Calculated properties

formula, case, theory, remark, theoretical gap between the filled and empty levels at Γ (in a periodic sheet of 96 atoms) [eV]
one Si atom on free-standing monolayer h-BN with a 21.8° tilt grain boundary of pentagons and heptagons containing B–B bonds, "the relaxed defect's two sides differ, and one is called the upper, where it lands from below", r²SCAN+rVV10, the gap may be that of the cell's other boundary, 2.32